1. SiF4 adsorbed on bare monoclinic HfO2(001), coverage 0.95 per nm², reacted: split into SiF3 (on Hf and O) and F (on Hf), 1 Si-F bond opened: RPBE-D3//r²SCAN+rVV10 (remark: not checked against measurements; the surface is metastable, as it has a lower form; other products may be lower) adsorption energy with surface reaction, referenced to the gas-phase molecule (exothermic negative) -2.26 eV
2. wurtzite AlN (P6₃mc, No. 186), complex formed by a H interstitial defect and Zr at the Al position (Hᵢ–Zr(Al)), charge +1, spin 1/2, about Cs symmetry, nucleus: Zr with 5 N at 2.04 to 2.90 Å and 1 H at 2.09 Å, part of the defect, 2.09 Å from the atom with the most spin: hybrid DFT (HSE06) (remark: this charge is never the stable one; the isotropic part lacks core polarization) ⁹¹Zr anisotropic hyperfine coupling constant b (A∥ = a + 2b) -13.4 MHz